breakdown of CHCHCCHCHCO already adsorbed on rhodium (100) into CHCHCCHCH* and CO*
functional: rev-vdW-DF2
r‡(C–C), breaking bond: 1.72 angstrom
absolute value of the transition-state imaginary frequency, frozen slab: 341 cm^-1
net charge on the adsorbate at the saddle point (Bader partitioning): -0.64 e
zero-point energy contribution to the forward activation barrier: -0.04 eV